First-principles data

## P21/c Pt5Se4(001) on I41/a ZrGeO4(001)
r2SCAN+rVV10 results
remark: this method failed a lab check: work of separation
work of separation: 0.47 J/m²

## cubic YZn(111) deposited on rhombohedral zinc metatitanate (0001)
r2SCAN+rVV10 results
remark: this method failed a lab check: work of separation
work of separation: 3.14 J/m²

## divanadium carbide (111) (ζ-Fe2N type)–thallium(0001) interface
r2SCAN+rVV10 results
work of separation: 1.84 J/m²
work of adhesion (capped at twice the metal surface energy): 0.94 J/m²
equilibrium wetting angle θ_eq: 0 degrees
interfacial separation: 1.61 angstrom

## orthorhombic CaNb₂O₄(010) deposited on rhombohedral manganese titanate (01-12)
r2SCAN+rVV10 results
work of separation: 1.13 J/m²
shortest interatomic distance across the interface: 2.25 angstrom
interface dipole: -1.11 eV

## rhombohedral KNdTe₂(10-14) deposited on tetragonal silver gallium selenide (110)
r2SCAN+rVV10 results
work of separation: 0.44 J/m²
shortest interatomic distance across the interface: 2.63 angstrom
interface dipole: -0.70 eV

## R-3m SrZrN2(10-14) on Fd-3m ZnAl2S4(110)
r2SCAN+rVV10 results
work of separation: 0.90 J/m²
shortest interatomic distance across the interface: 1.82 angstrom
interface dipole: -1.84 eV

## I-42m Ag2ZnSnS4(001) on P4mm BaTiO3(100)
r2SCAN+rVV10 results
work of separation: 0.82 J/m²
shortest interatomic distance across the interface: 2.51 angstrom
interface dipole: -0.20 eV

## monoclinic tantalum pentoxide (100) deposited on orthorhombic barium zinc fluoride (110)
r2SCAN+rVV10 results
work of separation: 1.27 J/m²
shortest interatomic distance across the interface: 1.97 angstrom
interface dipole: 0.50 eV

## yttrium oxyfluoride (0001) (rhombohedral oxyfluoride type)–tantalum(110) interface
r2SCAN+rVV10 results
remark: this method failed a lab check: a work of adhesion's change between two substrates
work of separation: 0.62 J/m²
work of adhesion (capped at twice the metal surface energy): 0.62 J/m²
equilibrium wetting angle θ_eq: 142 degrees

## B-ended magnesium diboride (10−14) (aluminium diboride type)–thallium(0001) interface
r2SCAN+rVV10 results
work of separation: 1.14 J/m²
work of adhesion (capped at twice the metal surface energy): 0.94 J/m²
equilibrium wetting angle θ_eq: 0 degrees
interfacial separation: 1.18 angstrom

## monoclinic scandium disilicate (010) deposited on orthorhombic tin monosulfide (100)
r2SCAN+rVV10 results
work of separation: 0.67 J/m²
shortest interatomic distance across the interface: 2.33 angstrom
interface dipole: -0.48 eV

## palmierite-type Ba₃P₂O₈(0001) deposited on rhombohedral Bi₂Te₂S(0001)
r2SCAN+rVV10 results
work of separation: 0.24 J/m²
shortest interatomic distance across the interface: 3.54 angstrom
interface dipole: -0.27 eV

## Pm-3n Nb3Ge(111) on P-3m1 Ho2O2Se(0001)
r2SCAN+rVV10 results
remark: this method failed a lab check: work of separation
work of separation: 1.95 J/m²

## P-3m1 Ni2In3(01-11) on Fm-3m TiN(100)
r2SCAN+rVV10 results
work of separation: 1.66 J/m²
shortest interatomic distance across the interface: 1.93 angstrom
ΔΦ (Ni₂In₃ relative to TiN): 1.44 eV

## chalcopyrite copper indium telluride (001) deposited on tetragonal InGaAs₂(100) [zincblende (110)]
r2SCAN+rVV10 results
work of separation: 0.85 J/m²
shortest interatomic distance across the interface: 2.46 angstrom
interface dipole: 0.80 eV

## cubic LuRh₂(110) deposited on cubic lanthanum hafnate (110)
r2SCAN+rVV10 results
remark: this method failed a lab check: work of separation
work of separation: 1.43 J/m²